[MS2] AgAl2CuSe4 (I-42m), point defect Zn(Al), 10% Zn doping: calculated largest gap near E_F = 1.072 eV, calculated energy gap between occupied and unoccupied states = 0.000 eV